1. a-InGaZnO4 cooled at a rate of 270 × 10¹² K/s, H atom (of a hydroxyl; nearest O at 0.972 and 2.20 Å; its O has Zn at 1.95 Å (which has 4 O), Zn at 2.11 Å (5 O), In at 2.35 Å (5 O)) at interstitial H (charge -1; as a hydroxyl; nearest metals Zn at 2.4 Å, Zn at 2.5 Å, In at 2.7 Å, In at 2.8 Å and Ga at 3.2 Å): LAK on r2SCAN geometries (remark: such values missed their lab check, which had only other elements; a learned potential made the glass; metals trap two of the electrons, and in HSE06 such forms are almost never as stable as charge +1) ²H quadrupolar coupling constant (C_Q) 0.279 MHz, EFG tensor asymmetry 0.02